Simulation summary

1. Sc4CNSe2 in No. 10, neutral scandium vacancy defect (next to 2 C and 1 N), 32-atom cell: HISS density of states N(E) averaged over approximately E_F ± 0.4 eV 0.125 states/eV per atom